## (2×1) dimer reconstruction of silicon (100) bearing one chemisorbed hydrogen atom on each dimer atom, reaction Si-H* + SiH3(NSi2H6) → Si-SiH3* + disilazane (ligand exchange on a hydrogen-ended surface), lateral cell size 1.18 nm²
r2SCAN+rVV10 results
remark: its k-points omit Γ, so the gap may be too wide
slab LUMO energy relative to vacuum after the reaction step (any gaseous product removed): -3.57 eV